HSE06 on r2SCAN geometries run on amorphous In-Ga oxide (In:Ga = 2:1), O atom (bonded to 2 In and 1 Ga at 1.84 to 2.11 Å), defect-free, quenched sample 8 (remark: such values missed their lab check; a learned potential made the glass) finished: ¹⁷O C_Q = 4.87 MHz